Simulation summary

CHCHCCHCC on Ir(100) | RPBE//rev-vdW-DF2 (remark: the same calculation in rev-vdW-DF2 missed its lab check) | energy of formation from CH4(g) and H2(g): 7.42 eV
CH3CHI adsorbed on Ru(0001) precovered with 2.9 tmm per nm², 1.02 nm² cell, tmm: trimethylenemethane | rev-vdW-DF2 (remark: this method missed its lab check on clean surfaces) | formation energy relative to CH4(g), HI(g) and H2(g): 1.63 eV | change in E_ads with respect to the pristine surface (positive = less strongly bound): -0.26 eV